DFT results

Q: What does PBEsol give for SnSiO4 in P312 (P312 order with 12% unlike pairs)?
A: The energy relative to the ordered P63 structure is 8.078 meV/atom.